Calculated properties

HSE06 on r2SCAN+rVV10 geometries gives In-doped zinc-blende AlN (50% of cations replaced) (fully relaxed Al24In24N48 supercell, one special quasi-random structure) (remark: not checked against measurements) a highest filled level relative to the wurtzite phase's (aligned at the anions) of 0.00 eV and a lowest empty level relative to the wurtzite phase's (aligned at the anions) of -0.17 eV.
r2SCAN+rVV10 gives the reaction Mo(PhEt)2 → Mo(PhEt)* + PhEt* (Mo(PhEt)2 = bis(ethylbenzene)molybdenum) at a full inhibitor layer of butanal (bound by butanal → C4H7O* + ½ H2; 5.9 per nm²) on bare Mo(110) (1.54 nm² cell) (remark: not checked against measurements; a surface atom is drawn up, over an unknown barrier; from a constrained structure, not a true saddle) a transition-state energy (relative to the separated reactants) of 7.97 eV, an activation barrier (from the adsorbed state) of 8.64 eV and a shift of the transition-state energy by the inhibitor (inhibited less uninhibited surface, each at its best site) of 11.23 eV.
hybrid DFT (HSE06) predicts that an O vacancy (charge +1; the missing O was bonded to 1 In and 2 Ga; nearest metals Ga at 1.7 Å, In at 1.9 Å, Ga at 2.3 Å, Ga at 3.2 Å and Ga at 3.4 Å) in amorphous In-Ga oxide (In:Ga = 1:5) (remark: not checked against measurements; a learned potential made the glass) has an energy relative to the mean of the two neighbouring charge states (positive if this form is never stable) of 0.71 eV.
HSE06 + Boltzmann transport with a constant mean free path gives In2RhLa in Cmcm (r2SCAN cell and atomic positions, with b > c > a) (remark: not checked against measurements) a transverse orbital magnetoresistance Δρ/ρ (averaged over three axes, with field times mean free path at 100 T nm) of 1.8 %, a transverse orbital magnetoresistance Δρ/ρ (averaged over three axes, with field times mean free path at 1000 T nm) of 41 %, a longitudinal orbital magnetoresistance Δρ/ρ (averaged over three axes, with field times mean free path at 100 T nm) of 0.75 % and a longitudinal orbital magnetoresistance Δρ/ρ (averaged over three axes, with field times mean free path at 1000 T nm) of 19 %.